DFT results

PET-OMat-S (machine-learned potential) run on NbFe2Au8 [C2/m] finished: Voigt–Reuss–Hill shear modulus = 31.67 GPa, isotropic Young's modulus in the Voigt–Reuss–Hill (VRH) scheme = 88.31 GPa, Voigt-Reuss-Hill Poisson ratio ν_VRH = 0.394, longitudinal wave speed c_L in a polycrystal = 3.384 km s⁻¹, shear sound speed (polycrystalline) = 1.414 km s⁻¹, Debye temperature from elastic constants = 185.3 K
rev-vdW-DF2 run on WMo3S6Se2 [Imm2], applied [001]–[100] shear of +3.6% (remark: doubtful) finished: effective mass of electrons = 0.67 m_0